Computed values

Formula  Space group  Case  Method  Remark  Result
ZrO2 (zirconia)  P42/nmc, no. 137  tetragonal structure, in tension along [100], other stresses relaxed  r2SCAN meta-GGA  past the first instability in r2SCAN  lowest vibrational frequency of a small supercell strained 2.5% in tension (rigid translations removed, imaginary shown as negative) -1.35 THz; lowest vibrational frequency of a small supercell strained 5% in tension (rigid translations removed, imaginary shown as negative) -3.51 THz; lowest vibrational frequency of a small supercell strained 10% in tension (rigid translations removed, imaginary shown as negative) -5.22 THz; lowest vibrational frequency of a small supercell strained 17.5% in tension (rigid translations removed, imaginary shown as negative) -4.55 THz; lowest vibrational frequency of a small supercell strained 27.5% in tension (rigid translations removed, imaginary shown as negative) -6.93 THz
Co (cobalt)  Fm-3m, no. 225  in shear on (111) along [11-2], other stresses relaxed  DFT (PBEsol)  -  min. phonon freq. (7% shear strain, small-supercell q-points, excl. Γ acoustic modes, imaginary if < 0) 2.03 THz
MoS2 (molybdenum disulfide)  P63/mmc, no. 194  2H polytype, in shear on (0001) along [1-100], other stresses relaxed  r²SCAN+rVV10  -  min. phonon freq. (4.4% shear strain, small-supercell q-points, excl. Γ acoustic modes, imaginary if < 0) 0.74 THz
Cu (copper)  Fm-3m, no. 225  in uniaxial strain normal to (111), lateral lattice held  r2SCAN meta-GGA  past the first instability in r2SCAN  lowest vibrational frequency of a small supercell strained 15% in tension (rigid translations removed, imaginary shown as negative) 1.21 THz
V (vanadium)  Im-3m, no. 229  in tension along [111], other stresses relaxed  r2SCAN meta-GGA  -  lowest vibrational frequency of a small supercell strained 20% in tension (rigid translations removed, imaginary shown as negative) 2.98 THz
Ru (ruthenium)  Fm-3m, no. 225  under a constant hydrostatic pressure of 8 GPa, in tension along [100], other stresses relaxed, stress and strain counted from the hydrostatic state  r2SCAN meta-GGA  past the first instability in r2SCAN  lowest vibrational frequency of a small supercell strained 10% in tension (rigid translations removed, imaginary shown as negative) -2.12 THz; lowest vibrational frequency of a small supercell strained 12.5% in tension (rigid translations removed, imaginary shown as negative) -2.97 THz; lowest vibrational frequency of a small supercell strained 20% in tension (rigid translations removed, imaginary shown as negative) -4.26 THz
HfSi2 (hafnium disilicide)  Cmcm, no. 63  C49 structure, axes c < a < b, in shear on (010) along [100], other stresses relaxed  r2SCAN meta-GGA  -  min. phonon freq. (17.5% shear strain, small-supercell q-points, excl. Γ acoustic modes, imaginary if < 0) 1.84 THz
ZrB2 (zirconium diboride)  P6/mmm, no. 191  AlB2-type structure, in tension along [0001], other stresses relaxed  r2SCAN meta-GGA  -  lowest vibrational frequency of a small supercell strained 25% in tension (rigid translations removed, imaginary shown as negative) 2.27 THz